Computed values

Within r2SCAN, an In atom (bonded to 6 O; 2.57 Å from the defect) at an O vacancy (charge +2; the missing O was bonded to 4 In; nearest metals In at 2.4 Å, In at 2.4 Å, In at 2.5 Å, In at 2.6 Å and Zn at 3.7 Å) in amorphous ternary oxide containing indium and zinc in a mole ratio of 5 to 1 (remark: not checked against measurements; a learned potential made the glass; without the cell's charged background, about 0.2 eV higher per unit of positive charge; with the core hole its sign may differ) is found to have an initial-state indium 1s core-electron binding energy minus its mean value in the film without defects of 0.23 eV and a change in the atom's initial-state In 1s binding energy on introducing the defect of 0.21 eV.